DFT results

orthorhombic ErFe₂Al (001) (Pmma, #51) / r2SCAN meta-GGA / vacuum work function 3.64 eV
orthorhombic BeSiN2 (Pna21), (010) surface / r2SCAN meta-GGA / surface energy 2.57 J m⁻²
rock-salt CaO / r²SCAN for the defects, against the other code's G0W0 band edges / p-type limit of E_F − E_V(G0W0) 0.57 eV / n-type pinning energy below the G0W0 conduction band minimum 0.20 eV
hexagonal LaCo₂Ga₉ (P6/mmm, #191) / DFT (PBEsol) / shear modulus 42 GPa / E 109 GPa